{"compound": "OH-terminated amorphous SiO2 (4.1 OH nm⁻²)", "system": "reaction O-H* + O-Al(OiPr)2* → (O)2Al(OiPr)* + iPrOH (later ligand exchange; following O-H* + Al(OiPr)3 → O-Al(OiPr)2* + iPrOH; the grafted Al is bonded to one O and one OH of the surface), 1.45 nm² cell", "method": "RPBE//r²SCAN+rVV10", "remark": "r2SCAN+rVV10 missed its lab check on barriers; one patch of a glass that a learned potential made", "activation barrier [eV]": 0.09, "reverse barrier (from the adsorbed products) [eV]": 0.28, "overall barrier (largest rise from any state to a later one, desorption included) [eV]": 1.29}
{"compound": "Zn4SeS3", "space_group": "P-43m, No. 215", "system": "Br_S, an ordered alloy, in the growth that favours it most, with chemical potentials relative to the elements of -1.57 eV for Br and -1.97 eV for S", "method": "r²SCAN with HSE06 band edges", "remark": "not checked against measurements", "formation energy with Fermi level at valence band top (charge +1) [eV]": -1.37, "formation energy with Fermi level at valence band top (charge -1) [eV]": 4.77, "formation energy with Fermi level in mid gap [eV]": 0.14}
{"compound": "silicon–carbon bond cleavage by HF under aqueous conditions for SiC or SiCO modeled as the cluster Si(OH)3-CH2SiH3", "system": "6 further explicit waters, etchant at 1 mol/L, dissociative path", "method": "B3LYP-D4/C-PCM", "remark": "this method missed its lab check", "Gibbs energy rise at 25 °C (between the two points that set ωB97M-V's barrier) [kJ/mol]": 151.5}
{"compound": "fragmentation of gaseous HfCl3(OAc) into HfCl3 and OAc⁻ upon electron capture", "method": "CCSD(T)//ωB97X-D3(BJ)", "remark": "not checked against measurements", "thermochemical threshold energy at 0 K [eV]": 2.54}
{"compound": "diamond cubic Si", "system": "In_Si–Se_Si complex, charge 0, spin 1/2, about C3v symmetry, nucleus: Se with 3 Si at 2.48 Å and 1 In at 2.74 Å, part of the defect, 2.48 Å from the atom with the most spin", "method": "DD-PBE0 on HSE06 geometries", "remark": "probably depends on the cell's size", "net spin on the atom (in its Voronoi cell) [electrons]": 0.037}
{"compound": "Janus monolayer Sn2SSe of SnS type with Sn–S in the top sublayer and Sn–Se in the bottom sublayer", "system": "uniform polarization reversal at fixed lattice, s is the path length over all atoms", "method": "r²SCAN+rVV10", "remark": "not checked against measurements", "polar displacement of the metals along the armchair axis at s = 0.09 Å [Å]": 0.38, "polar displacement of the metals along the armchair axis at s = 0.23 Å [Å]": 0.29, "polar displacement of the metals along the armchair axis at s = 0.34 Å [Å]": 0.20, "polar displacement of the metals along the armchair axis at s = 0.46 Å [Å]": 0.11, "polar displacement of the metals along the armchair axis at s = 0.57 Å [Å]": 0.00}
{"compound": "a parallel bilayer of MgCl2 on PtS2 in AbC BcA stacking", "system": "sites lettered from the bottom, anions in capitals, strained to a common lattice", "method": "r²SCAN+rVV10", "remark": "not checked against measurements", "theoretical band gap [eV]": 2.0}
{"compound": "β-Ga2O3", "space_group": "C2/m", "system": "Be on Ga's site next to In on Ga's site, charge +1, spin 1, on the Ga site with 4 O at a mean 1.84 Å and the Ga site with 6 O at a mean 2.00 Å, about C1 symmetry, nucleus: O with 3 Ga at 1.87 to 2.00 Å, 4.55 Å from the atom with the most spin", "method": "PBEsol on HSE06 geometries", "isotropic ¹⁷O hyperfine coupling a [MHz]": -16.8, "axial ¹⁷O hyperfine coupling b (A∥ = a + 2b) [MHz]": -19.4, "quadrupole coupling eQVzz/h of ¹⁷O [MHz]": 1.34, "net spin on the atom (in its Voronoi cell) [electrons]": 0.243}
{"compound": "RuAl", "space_group": "Pm-3m, No. 221", "system": "vacancy-mediated migration of Sc, on Al's site, paired with a vacancy of Al, rich limits set by the pure elements or spontaneous vacancies, ignoring other compounds", "method": "PBEsol on r²SCAN geometries", "remark": "the same calculation in r2SCAN missed its lab check; a structure wasn't relaxed in its final electronic state; an upper bound; the vacancy wasn't relaxed in its final electronic state; diffusion in real samples may be far faster", "activation energy of diffusion with equilibrium vacancies (Ru-rich) [eV]": 5.74, "activation energy of diffusion with equilibrium vacancies (Al-rich) [eV]": 7.00}
{"compound": "polar o-HfO2 with 12.5% of the cations replaced by Y and 3.12% of the O sites left vacant as compensation", "system": "(001) film at 0% biaxial strain, one quasi-random Hf28Y4O62 cell, uniform polarization reversal through the tetragonal structure", "method": "r²SCAN+rVV10", "remark": "the tetragonal structure is distorted", "volume per cation site (at the transition state) [Å³]": 33.80, "theoretical band gap (at the transition state) [eV]": 4.5}
{"compound": "clean rutile SnO2(110)", "system": "ordered monolayer of the phosphonic acid C8H19O3P (R-PO(OH)2 → RPO3H* + H*, R = octyl, H* on a surface anion), 3.11 molecules per nm², 2 per cell", "method": "rev-vdW-DF2", "remark": "this kind of calculation missed its lab check; sensitive to the slab's thickness; such tilts were far too large; a proton has passed between the heads, so the equation gives their average form", "mean tilt of the tails from the surface normal [degrees]": 57}
{"compound": "clean α-Al2O3(0001)", "system": "surface Al atom (bonded to 3 O, and to Co of the adsorbate; 0.4 Å above the adsorbate-free surface's top heavy atom) beside the adsorbed product of the step CCTBA → CO* + C11H10Co2O5* (CCTBA dissociates at its Co-C bond), coverage 0.73 per nm²", "method": "PBEsol ΔSCF on r²SCAN+rVV10 geometries", "remark": "its lab check passed, but had no case like this; its calibration, in a metal, may not carry over; the product may have lower forms", "core-level Al 2p3/2 binding energy (from the vacuum level of the adsorbate-free surface, calibrated to one measured line) [eV]": 78.10}
{"compound": "the reaction Ni(PF3)4* → Ni(PF3)3* + PF3* on Al-terminated NiAl(100)", "method": "RPBE//rev-vdW-DF2", "remark": "this method puts whole depositions too far uphill", "reaction energy (each species adsorbed separately) [eV]": -1.95}
{"compound": "ZrO2", "space_group": "Pca21, No. 29", "system": "Li_Zr, with the pure elements as reservoirs", "method": "HSE06", "remark": "a hybrid suits this metal reservoir poorly; not checked against measurements", "formation energy with Fermi level at valence band top (charge +2) [eV]": 8.21}
{"compound": "transition state for diffusion of O into the Si/Ti-terminated C54-TiSi2(131) surface", "system": "axes a < b < c, the most weakly bound atom of an adsorbed layer of 5.4 O atoms/nm² (4 per cell), with the others left on the surface, between its most stable site up to 2.15 Å deep and that 2.15 to 4.3 Å deep", "method": "rev-vdW-DF2", "largest displacement of a host atom (in the cell, from all its O atoms together) [Å]": 0.39, "strain energy of the host lattice (in the cell, from all its O atoms together) [eV]": 1.76}
{"compound": "Mo(110) with no preadsorbed species", "system": "band of the bend of CH bonded to two C and two Mo (the 7th highest in wavenumber of 7 such; 3 modes per cell) at the reacting site before the step C5H5* → C5H4* + H* (earlier: Cp is adsorbed alone), 1.1 nm² cell", "method": "rev-vdW-DF2", "remark": "not checked against measurements", "infrared intensity (per cell, field normal to the surface) [km/mol]": 4.4}
{"compound": "alpha-quartz GeO2", "space_group": "P3121, No. 152", "system": "P_Ge–Va_Ge complex, charge -1, atom: O with 1 P at 1.47 Å, 1.5 Å from the defect", "method": "r2SCAN", "Bader charge of O (ground state) [e]": -1.48, "change in the Bader charge of O (from the perfect crystal) [e]": -0.22}
{"compound": "bare (111)-oriented palladium surface", "system": "ordered monolayer of the carboxylic acid C7H6O2 (R-COOH → RCOO* + ½ H2, R = phenyl), 5.09 molecules per nm², 2 per cell", "method": "r²SCAN+rVV10 on rev-vdW-DF2 geometries", "remark": "this kind of calculation missed its lab check; r2SCAN+rVV10's magnetism here may be an artefact; such changes were mostly too negative; without spin, though the layer may be magnetic", "change in work function on coating [eV]": -1.56}
{"compound": "beta-Si3N4", "system": "Hf_Si–Va_N complex, charge 0, spin 1/2, on the N site with 3 Si at a mean 1.73 Å, about Cs symmetry, nucleus: Si with 3 N at 1.72 to 1.79 Å, 2.66 Å from the atom with the most spin", "method": "r²SCAN on HSE06 geometries", "remark": "the isotropic part lacks core polarization", "isotropic ²⁹Si hyperfine coupling a [MHz]": -325, "axial ²⁹Si hyperfine coupling b (A∥ = a + 2b) [MHz]": -24.9}
{"compound": "non-crystalline In–Ga–Zn oxide with [In]:[Ga]:[Zn] = 1:4:1", "system": "O atom (bonded to 2 Ga and 1 Zn; 2.84 Å from the defect) at an O vacancy (charge 0; the missing O was bonded to 3 Ga; nearest metals Ga at 1.5 Å, Ga at 1.7 Å, Ga at 2.5 Å, Ga at 3.3 Å and Ga at 3.5 Å)", "method": "LAK on r²SCAN geometries", "remark": "such values missed their lab check; a learned potential made the glass", "quadrupole coupling C_Q of ¹⁷O [MHz]": 4.04}
{"compound": "IrO2", "space_group": "P42/mnm, No. 136", "system": "vacancy-mediated migration of Pd, on Ir's site, paired with a vacancy of Ir, rich limits set by the pure elements or spontaneous vacancies, ignoring other compounds", "method": "PBEsol on r²SCAN geometries", "remark": "the same calculation in r2SCAN missed its lab check; a structure wasn't relaxed in its final electronic state; diffusion in real samples may be far faster", "activation energy of diffusion with equilibrium vacancies (Ir-rich) [eV]": 7.36, "activation energy of diffusion with equilibrium vacancies (O-rich) [eV]": 4.71}
{"compound": "GaAl7N8", "space_group": "Cm, No. 8", "system": "Gd_Al, an ordered alloy, on the 2a site with 4 N neighbours at a mean 1.90 Å", "method": "DD-RSH-CAM", "remark": "4f levels left out", "transition level above valence band (+1/0) [eV]": 0.82, "transition level below conduction band (+1/0) [eV]": 5.17}
{"compound": "monoclinic ZrO2, space group P21/c, with Ba on 6.25% and Nb on 12.5% of cation sites", "system": "stress-free, one quasi-random Zr26Nb4Ba2O64 cell", "method": "PBEsol", "remark": "not checked against measurements", "shortest edge of the pseudocubic cell [Å]": 5.171, "middle edge of the pseudocubic cell [Å]": 5.230, "longest edge of the pseudocubic cell [Å]": 5.305}
{"compound": "a shorted capacitor of polar (Pca21) HfO2 (001) between Mo(110) electrodes", "system": "8 cation planes thick, bcc Mo strained to fit the film, abrupt single-domain model, polarization counted from cubic fluorite, with 1/2 H added for each outermost cation at its top interface, polarized away from the top interface, at the interface that the polarization points away from", "method": "r²SCAN+rVV10", "remark": "not checked against measurements", "greatest height of the film's O beyond its outermost cations [Å]": 1.69}